Simulation summary

- tetragonal Ba<sub>3</sub>SiO<sub>3</sub> (I-42m): the Wannier-Mott model (on r2SCAN's masses and permittivity) (remark: by the Wannier-Mott model) calculated excitonic binding energy entering the optical bandgap 0.05 eV